Computed values

* Ti2Ta2O9 (I41/amd): r²SCAN energy of formation -3.19 eV/atom
* tetragonal Bi2PdO4 (P4/ncc): PBEsol energy of formation -1.05 eV/atom
* tetragonal K2PtH4 (P4/mmm): r²SCAN energy of formation -0.48 eV/atom
* rhombohedral Tl2PbCr2O8 (R-3m): r2SCAN+rVV10 energy of formation -1.69 eV/atom
* rock-salt SnTe (Fm-3m): r2SCAN+rVV10 energy of formation -0.28 eV/atom; vs expt.: formation enthalpy = -61.2 kJ/mol (NaCl structure (B1), 298 K)
* CdGe6Te7 (R3): r²SCAN energy of formation -0.07 eV/atom
* Mg2HfIr2Ag (P-3m1): r²SCAN energy of formation -0.61 eV/atom
* monoclinic Ti4Ta2O13 (C2/c): r2SCANh energy of formation -3.21 eV/atom
* tetragonal AgAlGeO4 (I-4): r2SCAN+rVV10 energy of formation -1.99 eV/atom
* monoclinic Cd5P2I4 (Pm): r2SCAN+rVV10 energy of formation -0.42 eV/atom
* rhombohedral HfTaCP (R3m): r²SCAN energy of formation -1.09 eV/atom
* monoclinic Ca4LaBiTa2O12 (P21): r²SCAN energy of formation -3.13 eV/atom
* MgIn2P12N22 (Pm): HSE06 energy of formation -0.42 eV/atom
* B2 MgTl (Pm-3m): r²SCAN energy of formation -0.03 eV/atom; vs expt.: formation enthalpy = -12 kcal/mol (298 K)
* tetragonal NaZnSb (P4/nmm): r²SCAN energy of formation -0.41 eV/atom
* orthorhombic BaOs2Si2 (Pnma): r²SCAN energy of formation -0.17 eV/atom
* tetragonal ordered TaGe0.5Si1.5 (P4mm): r²SCAN energy of formation -0.31 eV/atom
* ScAlF6 (P312): r²SCAN energy of formation -4.04 eV/atom
* SrSnSe2 (C2/c): r2SCAN+rVV10 energy of formation -1.40 eV/atom
* tetragonal In2Mo2O7 (I-4): r2SCAN+U energy of formation -1.91 eV/atom
* BeAl2S4 (Fd-3m): r2SCAN+rVV10 energy of formation -1.26 eV/atom
* orthorhombic TaNiB2 (Pnma): r²SCAN energy of formation -0.67 eV/atom
* rhombohedral CaY3Sc4Te8 (R-3m): r²SCAN energy of formation -1.43 eV/atom
* rhombohedral Ti4GeB4N (R-3m): PBEsol energy of formation -1.18 eV/atom
* tetragonal AcSbTe (P4/nmm): r2SCAN+rVV10 energy of formation -1.49 eV/atom
* Rb2Pt3S4 (Fmmm): r²SCAN energy of formation -0.85 eV/atom
* tetragonal Li4PbBi3 (I4/mmm): PBEsol energy of formation -0.38 eV/atom
* rhombohedral LiBeSb (R3m): r2SCAN+rVV10 energy of formation -0.34 eV/atom
* monoclinic BaTiOF4 (Cc): r2SCANh energy of formation -3.90 eV/atom
* tetragonal LaPt2B2C (I4/mmm): r²SCAN energy of formation -0.72 eV/atom
* tetragonal RuZn5 (I4): r²SCAN energy of formation -0.15 eV/atom
* MoGeSi (P4/nmm): r²SCAN energy of formation -0.31 eV/atom